Calculated properties

compound & system & theory & remark & O 1s binding energy shift without final-state effects, relative to the O average in the defect-free film [eV] & O 1s binding energy shift without final-state effects, relative to the same atom in the absence of the defect [eV] \\
\hline
InGaZnO₄ in a low-density amorphous state at 4.75 g/cm³ & O atom (bonded to 2 Ga and 1 Zn; 2.82 Å from the defect) at interstitial H (charge +1; as a hydroxyl; nearest metals Ga at 2.3 Å, Ga at 2.6 Å, In at 2.7 Å, Ga at 2.9 Å and Ga at 3.1 Å) & DFT-r2SCAN & not checked against measurements; a learned potential made the glass; includes a lasting rearrangement of the glass; without the cell's charged background, about 0.2 eV higher per unit of positive charge; with the core hole its sign may differ & 0.80 & 0.25 \\